Computed values

## 4H-SiC (P63mc), S on C's site next to vanadium (V, which isn't a vacancy) on Si's site, 4H polytype, charge +1, spin 1, on the quasi-cubic site of C and the quasi-cubic site of Si, about C3v symmetry, nucleus: Si with 4 C at 1.85 to 1.93 Å, 2.71 Å from the atom with the most spin, mean of 3 alike
DD-PBE0 on HSE06 geometries results
remark: the isotropic part lacks core polarization
²⁹Si isotropic hyperfine coupling constant: -18.6 MHz
²⁹Si dipolar hyperfine coupling T (A∥ = a_iso + 2T): -0.84 MHz

## In-Ga-O in the amorphous phase (In:Ga at. ratio 1:2), O atom (bonded to 3 Ga; 3.46 Å from the defect) at an O vacancy (charge 0; the missing O was bonded to 3 Ga; nearest metals Ga at 1.6 Å, Ga at 1.7 Å, Ga at 2.3 Å, Ga at 2.9 Å and Ga at 3.1 Å)
HSE06 on r2SCAN geometries results
remark: such values missed their lab check; a learned potential made the glass
nuclear quadrupole coupling constant C_Q of ¹⁷O: 4.89 MHz

## the aqueous conversion of [TaO(C2H4NO2)2(OH)2]⁻ (pentagonal bipyramidal, singlet, ligand bound by 2 amine N and 2 carboxyl O) to [TaO(C2H4NO2)(C2H5NO2)(OH)3]⁻ (octahedral, singlet, ligand bound by 2 carboxyl O, protonated at amine N), balanced by liquid water; ligand, in any protonation state: glycinate
LC-ωPBE-D3(BJ)/SMD//B3LYP-D4 with no outer waters results
remark: not checked against measurements
ΔG⦵ at 25 °C: 29.5 kJ mol⁻¹

## clean Si(111) 2×2, adatom/rest-atom reconstructed, C atom (in C2H4O2; bonded to 3 H and C) of reacted acetic acid (inserted into a surface Si-Si bond), areal coverage of 0.65 per square nanometer
r2SCAN on r2SCAN+rVV10 geometries results
remark: the real surface's full reconstruction is left out; other products may be lower
Q_Bader of C (ground state): -0.01 e
Bader charge of C with the core hole (hole charge included): -1.13 e
Bader electrons gained by the adsorbate upon core-hole creation (overestimates the charge transfer): 0.28

## substitutional Mo at the Si site 2.6 Å below the Si/Ti-terminated Ti5Si3(0001) surface
rev-vdW-DF2 results
remark: this method missed its lab check on pure metals
substitution energy E_sub (Mo on the Si site, elemental solid reference states): 2.57 eV
segregation energy relative to the equivalent site 5.1 Å below the surface (negative if this site is favored): -0.31 eV

## on-surface decomposition Co(CH3NC(CH3)NCH2)* → Co* + CH3NC(CH3)NCH2* over Co/Si-terminated CoSi2(110)
rev-vdW-DF2 results
remark: an earlier saddle may be higher
stretched Co-C bond length in the TS geometry (bond breaking): 2.19 angstrom
magnitude of the imaginary frequency at the transition state in the rigid-slab approximation: 198 1/cm
net atomic Bader charges summed over the adsorbate in the transition state: -1.10 e
ZPE(TS) − ZPE(reactant state): -0.05 eV

## Te-site-doped 2H-MoTe2 (P63/mmc) with an atomic ratio I/(Te + I) of 1% (2.6×10²⁰ cm⁻³), layered bulk, neutral dopants in a periodic supercell, undoped r2SCAN+rVV10 lattice parameters, without SOC
TASK on r2SCAN+rVV10 geometries results
remark: not checked against measurements
calculated undoped band-gap energy E_g0: 1.086 eV

## Al(hfac)I adsorbed on Al/Cu-terminated η2-CuAl(001) (axes b < c < a), hfac: hexafluoroacetylacetonate
rev-vdW-DF2 results
remark: this method missed its lab check
formation energy, reference states Al(s), HI(g), H2O(g), CH4(g), HF(g) and H2(g): 4.22 eV

## oxygen in-diffusion at Rh(111), O coverage 14.2 nm⁻² (8 per cell), least strongly bound atom, lowest-energy subsurface site at depth ≤ 2.15 Å → lowest-energy site at depth 2.15–4.3 Å, others stay on the surface
RPBE on rescaled rev-vdW-DF2 geometries results
remark: not checked against measurements
overall classical barrier height (ZPE excluded): 1.50 eV

## InP(110) surface carrying 20.4 adsorbed fluorine atoms per nm², with no adsorbates beforehand, in-plane supercell area: 1.47 nm2
HSE06//r2SCAN+rVV10 results
remark: a rebuilt layer, which a real surface needn't reach; r2SCAN+rVV10 missed its lab check on level shifts
vacuum-level shift ΔE_vac from the unmodified surface, with the slab-interior potential as reference: 1.13 eV

## SiBrI2 on Si-terminated Mo5Si3(110)
RPBE//rev-vdW-DF2 results
remark: the same calculation in rev-vdW-DF2 missed its lab check
formation energy (gas-phase reference states: HBr, SiH4, HI, H2): -1.99 eV

## stibnite Sb2S3 (Pnma, no. 62), substitutional Ca impurity at the Sb site (CaSb), substitutional on Wyckoff letter c (multiplicity 4), sulfur coordination number 6, mean neighbour distance 2.84 Å
DD-RSH-CAM results
d_NN(Ca–S) at q = +1: 2.79 angstrom
off-centre displacement of the Ca atom at charge +1: 0.71 angstrom
d_NN(Ca–S) at q = -1: 2.82 angstrom
off-centre displacement of the Ca atom at charge -1: 0.40 angstrom

## the gas-phase dissociation Cu(nacnac)(NCMe) → Cu(NCMe) + nacnac, NCMe: acetonitrile, nacnac: N,N'-dimethyl-2,4-pentanediiminato
ωB97M-V//ωB97X-D3(BJ) results
remark: not checked against measurements
bond dissociation energy at 0 K: 3.97 eV

## O interstitial near the amorphous HfO2/monolayer MoS2 interface, at a depth of 3.7 Å in amorphous HfO2 from interface 2, bonded to 1 Hf + 1 O for q = +1 and to 3 Hf for q = -2
HISS results
remark: one site in one model; the defect moves or rebonds away from this site; its depth differs with its charge; the same calculation in HSE06 missed its lab check
ε(0/-2) − E_VBM (monolayer MoS2): 1.40 eV

## cubic OsAl (Pm-3m, no. 221), freestanding [110]-oriented nanowire, 0.57 nm in diameter,, periodic Al4Os4 cell of 8 atoms, current parallel to the wire, at 300 K
PBEsol + non-self-consistent spin-orbit coupling on rescaled r2SCAN geometries results
remark: not checked against measurements; partly reconstructed from the ideal cut; very sensitive to the Fermi level
G_ball: 1.03 G₀
Sharvin conductance per unit cross section G_Sh/A: 0.314 ×10¹⁵ S/m²
ballistic conductance per unit area relative to bulk: 0.251
conductivity ratio σ/σ_bulk assuming equal, constant relaxation times: 0.197

## cubic Y2O3 (Ia-3), Ge on Y's site next to a vacancy of O, charge 0, spin 1/2, on the Y site with 6 O at a mean 2.28 Å, about C1 symmetry, nucleus: Y with 5 O at 2.21 to 2.30 Å, 3.79 Å from the atom with the most spin
PBEsol on HSE06 geometries results
remark: this charge is never the stable one
net spin within the atom's Voronoi cell: 0.153 electrons